First-principles data

crystal & space group & theory & remark & formation enthalpy [eV atom⁻¹] \\
\hline
Hf2VNiSi4 & Pmm2 & MS-PBEl & doubtful: it includes the strain energy of another functional's geometry & -0.31 \\